Calculated properties

monoclinic KBaP7 [#11] by r²SCAN+rVV10 -> average volume per atom 30 A^3/atom
tetragonal NaLaBe4N4 [#97] by an optimally tuned hybrid with spin-orbit coupling -> computed band gap 3.3 eV
smithsonite (ZnCO3) [#167] by an optimally tuned hybrid (PBE-based, with a spin-orbit correction) -> computed band gap indirectness (E_dir − E_g) from the optimally tuned hybrid 0.97 eV
hexagonal ZrIrSn (10-11) [#189] by r²SCAN -> γ_surf 1.5 J/m^2
BiSCl [P-3m1] by r²SCAN+rVV10 -> net magnetization 0.0 μ_B/atom
cubic Au2Al (331) [#225] by r²SCAN+rVV10 -> vacuum work function 4.7 eV
tetragonal SrNi2Ge2 [#139] by r²SCAN+rVV10 -> average volume per atom 18 A^3/atom
ClV⁺ in 3C-SiC with side Sn+Ge and back Sn at (−0.8, +2, 0)% strain by PBE (216 sites) -> axial zero-field splitting (ZFS) constant D 951.4 MHz, E 38.0 MHz, isotropic hyperfine coupling of ¹³C at C1 94.0 MHz, b(¹³C) at C1 18.8 MHz
trigonal Bi2ZnO6 [#162] by r²SCAN -> net magnetization 0.0 μ_B/atom
tetragonal PrNi2Bi2 [#129] by r²SCAN -> formation energy per atom -0.4 eV atom⁻¹
monoclinic Ta3Nb2As4 (101) [#8] by RPBE -> hydrogen adsorption energy calculated with the RPBE functional 0.01 eV
orthorhombic Li4SnSe4 [#62], As_Se by the study of a defect (r²SCAN+rVV10, against HSE06's band edges) -> ΔE_f of the defect at midgap under optimal growth conditions for its formation 1.85 eV